Computed values

With r2SCAN, we obtain for Ca$_{5}$Cu$_{2}$Zn in I4/mcm, No. 140 a worst-axis ρ$_{0λ}$ of 25.6 ×10⁻¹⁶ Ω m².

With r2SCAN+rVV10, we obtain for Rb4Ce3MnS8 in R-3m a formation enthalpy of -1.86 eV per atom.

Calculations on C4H10O in P1 with HSE06 yield a calculated band gap E$_{g}$ of 7.68 eV.

Calculations on Cu$_{2}$CrSe$_{4}$ in I-42m, No. 121 with r2SCAN+rVV10 yield a shear modulus μ of 19.1 GPa, a Young's modulus of 47.8 GPa, a Poisson ratio of 0.25, a ρ of 5.39 g/cm^3, an incompressibility K of 28.1 GPa and a universal elastic anisotropy index of 1.4.